CdZnO2 [C222]
functional: r2SCAN meta-GGA
lattice constant a: 4.887 Å
lattice constant b: 14.05 Å
lattice constant c: 4.834 Å
density: 6.298 g/cm³
mean distance to the nearest neighbour: 2.030 Å

AlB2N3 [Cm], pressurized to 16 GPa
functional: r2SCAN+rVV10
lattice constant a: 5.471 Å
lattice constant b: 2.595 Å
lattice constant c: 6.764 Å
density: 3.162 g/cm³
mean distance to the nearest neighbour: 1.514 Å
shortest distance from B to its first shell of neighbours: 1.455 Å

ZnIn2Se4 [P-42m], biaxially strained by +2% in the (001) plane
functional: HSE06 hybrid DFT
lattice constant a: 5.924 Å
lattice constant c: 5.605 Å
density: 5.157 g/cm³
mean distance to the nearest neighbour: 2.528 Å
shortest distance from In to its first shell of neighbours: 2.615 Å
longest distance from In to its first shell of neighbours: 2.615 Å
expt.: unstrained ZnIn2Se4 (defect chalcopyrite, I-4): density = 5.44 g/cm³

In2Al4P3As3 [P3m1]
functional: r2SCAN meta-GGA
lattice constant a: 4.035 Å
lattice constant c: 19.92 Å
density: 3.875 g/cm³
mean distance to the nearest neighbour: 2.428 Å